Calculated properties

According to r²SCAN+U, CuZnO2 (P42/mmc) has a highest magnetic moment on any atom of 0.66 μ_B, a net magnetization of 0.00 T and a min(E_non-FM) − EFM of -12 meV per magnetic atom.